DFT results

* Rb3AuSn4 (100) surface (Pmmn), film thickness 14.1 Å: DFT (LDA) E_vac − E_CBM 2.40 eV
* Al2GaPAs2 (010) surface (Imm2), film thickness 11.9 Å: HSE06@PBE E_vac − E_CBM 3.89 eV